Simulation summary

Compound, Theory, Remark, Result
TiBr3(ads) → TiBr2(ads) + Br(ads) on Si-terminated C54-phase TiSi2(111), harmonic transition-state theory on r2SCAN+rVV10//rev-vdW-DF2, the same calculation in rev-vdW-DF2 missed its lab check on barriers, "log10 of the forward rate constant in s⁻¹ (200 °C) 11.0; log10 of the forward rate constant in s⁻¹ (300 °C) 11.2; log10 of the forward rate constant in s⁻¹ (400 °C) 11.4; log10 of the backward rate constant in s⁻¹ (300 °C, per site at unit coverages) 10.5"
gas-phase reaction of NbCl5 with (CH3)2NNH2 to form Nb(CH3N(CH3)NH)Cl4 by proton transfer and HCl elimination, r2SCAN-D4//ωB97X-D3(BJ), the same calculation in ωB97M-V missed its lab check on transition metals' reaction enthalpies, reaction enthalpy at 298 K -26.4 kJ/mol